First-principles data

| Formula | Case | Method | Average Bader charge of 2 Al atoms 1.5 Å from the defect center [e] | Average Bader charge of 4 N atoms 2.6 Å from the defect center [e] | Average Bader charge of 2 Al atoms 2.6 Å from the defect center [e] | Average Bader charge of 2 Al atoms 2.7 Å from the defect center [e] | QTAIM charge of a single N atom 3.2 Å away from the defect centre [e] | QTAIM charge of a single N atom 3.5 Å away from the defect centre [e] |
|---|---|---|---|---|---|---|---|---|
| wurtzite AlN | O_N–Hᵢ center, charge 0 | r2SCAN meta-GGA | 2.42 | -2.38 | 2.41 | 2.41 | -2.40 | -2.38 |